Computed values

Compound, System, Theory, Remark, Result
"180° polarization domain wall on the (100) plane of orthorhombic Hf₀.₅Zr₀.₅O₂ (space group No. 29, Pca2_1)", "with the tetragonal pattern reversed and the polar layers in register, cations ordered in planes that alternate along c, at -1% biaxial strain across the polar axis", r²SCAN+rVV10, not checked against measurements; the cell's two walls differ, domain-wall energy 219.6 mJ/m²; activation energy for concerted one-step motion of the full wall with oxygen crossing the cation plane 41.3 mJ/m²; field that removes the barrier for the whole wall to move at 0 K (with oxygen crossing the cation plane) 3.2 MV/cm
"180° polarization domain wall on the (010) plane of orthorhombic HfO₂ (space group No. 29, Pca2_1)", "Pbca-like wall (tetragonal pattern reversed, polar layers in register), -3% biaxial strain across the polar axis", LDA on r²SCAN+rVV10 geometries, not checked against measurements, "domain-wall energy -95.3 mJ/m²; Em of the whole wall for one step, with O retained in its cation tetrahedron 441.9 mJ/m²"